First-principles data

When TaW2Nb (F-43m) is calculated with PET-OMAD-S (machine-learned potential), the longitudinal speed of sound in a polycrystal is 4.422 km/s, the transverse speed of sound in a polycrystal is 2.042 km/s and the elastic Debye temperature is 269.0 K.

We ran PET-OMAD-S (machine-learned potential) on TiCu<sub>2</sub>Al (#225) (under an applied pressure of 8 GPa) and found that its longitudinal speed of sound in a polycrystal is 6.087 km/s, its transverse speed of sound in a polycrystal is 2.997 km/s and its elastic Debye temperature is 431.5 K.

When SrCaMg4Sb4 (C2/m) is calculated with PBEsol, the longitudinal speed of sound in a polycrystal is 4.352 km/s, the transverse speed of sound in a polycrystal is 2.567 km/s and the elastic Debye temperature is 276.2 K.

As measured, InP (F-43m) has a longitudinal speed of sound of 5.13 km/s, a transverse speed of sound of 3.1 km/s (zincblende, 300 K) and a Debye temperature of 420 K. We ran PBEsol on zinc-blende InP and found that its longitudinal speed of sound in a polycrystal is 4.772 km/s, its transverse speed of sound in a polycrystal is 2.588 km/s and its elastic Debye temperature is 292.5 K.

When WGeSi (Fdd2) is calculated with PBEsol, the longitudinal speed of sound in a polycrystal is 5.564 km/s, the transverse speed of sound in a polycrystal is 3.028 km/s and the elastic Debye temperature is 415.9 K.

As measured, ZnTe (F-43m) at ambient pressure has a longitudinal speed of sound of 3.8 km/s (298 K) and a Debye temperature of 220 K. When zinc-blende ZnTe (under an applied pressure of 4.5 GPa) is calculated with PET-OMAD-S (machine-learned potential), the longitudinal speed of sound in a polycrystal is 4.038 km/s, the transverse speed of sound in a polycrystal is 1.925 km/s and the elastic Debye temperature is 217.7 K.

Measurements on CsF (Fm-3m) at ambient pressure find a Debye temperature of 245 K (from measurements near half the Debye temperature). When rock-salt CsF (#225) (under an applied pressure of 2 GPa) is calculated with PET-OMAD-S (machine-learned potential), the longitudinal speed of sound in a polycrystal is 3.163 km/s, the transverse speed of sound in a polycrystal is 1.545 km/s and the elastic Debye temperature is 177.7 K.

When CsCl-type HfRu is calculated with PET-OMAD-S (machine-learned potential), the longitudinal speed of sound in a polycrystal is 4.823 km/s, the transverse speed of sound in a polycrystal is 2.643 km/s and the elastic Debye temperature is 344.6 K.

We ran PBEsol on HfV<sub>2</sub>B<sub>6</sub> (#166) and found that its longitudinal speed of sound in a polycrystal is 8.835 km/s, its transverse speed of sound in a polycrystal is 5.552 km/s and its elastic Debye temperature is 893.7 K.

When L12 Pd<sub>3</sub>Sn (#221) (keeping the Pd<sub>3</sub>Pb lattice) is calculated with PBEsol, the longitudinal speed of sound in a polycrystal is 4.364 km/s, the transverse speed of sound in a polycrystal is 2.227 km/s and the elastic Debye temperature is 292.1 K.

When HgTe (F-43m) is measured, the longitudinal speed of sound is 2.76 km/s (298 K) and the Debye temperature is 141.5 K. When HgTe (#216) is calculated with PBEsol, the longitudinal speed of sound in a polycrystal is 2.781 km/s, the transverse speed of sound in a polycrystal is 1.346 km/s and the elastic Debye temperature is 138.2 K.

When NbW (#221) is calculated with PBEsol, the longitudinal speed of sound in a polycrystal is 5.118 km/s, the transverse speed of sound in a polycrystal is 2.476 km/s and the elastic Debye temperature is 325.6 K.

We ran PET-OMAD-S (machine-learned potential) on HfOs (#221) and found that its longitudinal speed of sound in a polycrystal is 4.448 km/s, its transverse speed of sound in a polycrystal is 2.433 km/s and its elastic Debye temperature is 315.6 K.

Measurements on Ge (Fd-3m) at ambient pressure find a longitudinal speed of sound of 5.41 km/s. Measurements on Ge (cubic, Fd-3m) at ambient pressure find a transverse speed of sound of 3.2 km/s. Measurements on Ge (diamond, Fd-3m) at ambient pressure find a Debye temperature of 378 K. When diamond-cubic Ge (#227) (under an applied pressure of 0.5 GPa) is calculated with PBEsol, the longitudinal speed of sound in a polycrystal is 5.040 km/s, the transverse speed of sound in a polycrystal is 3.025 km/s and the elastic Debye temperature is 352.2 K.

When YPd<sub>2</sub>In (#225) is calculated with PET-OMAD-S (machine-learned potential), the longitudinal speed of sound in a polycrystal is 4.060 km/s, the transverse speed of sound in a polycrystal is 1.830 km/s and the elastic Debye temperature is 231.5 K.

When ordered ZnTe<sub>0.25</sub>Se<sub>0.75</sub> (#215) is calculated with vdW-DF-cx, the longitudinal speed of sound in a polycrystal is 4.131 km/s, the transverse speed of sound in a polycrystal is 2.081 km/s and the elastic Debye temperature is 238.2 K.